BrI (P63/mmc) by HSE06+D3(BJ) -> calculated band gap Eg 0.00 eV